Calculated properties

Q: What does r²SCAN with HSE06 band edges give for In on Cd's site in Cd3BeS4 [P-43m] (remark: further charges may be stable)?
A: The number of unpaired electrons in the +1 charge state is 0.00 and the number of unpaired electrons in the 0 charge state is 1.

Q: What does r²SCAN with HSE06 band edges give for an interstitial hydrogen atom in Rh2HgSe4 [#227] (in the growth limit that most favours this defect)?
A: The ΔHf (EF = E_VBM + Eg/2) is 1.50 eV.

Q: What does r²SCAN with HSE06 band edges give for N on O's site in BaSb2O6 [P-31m] (in the growth that favours it most)?
A: The ΔHf (EF = E_VBM + Eg/2) is 3.40 eV.

Q: What does r²SCAN+rVV10 with HSE06 band edges give for a neodymium dopant on a mercury site in Hg2MgSe3 [#44] (in the growth limit that most favours this defect)?
A: The ΔEf(q = +1) with the Fermi energy at the VBM is 0.35 eV and the ΔEf(q = 0) with the Fermi energy at the VBM is 1.32 eV.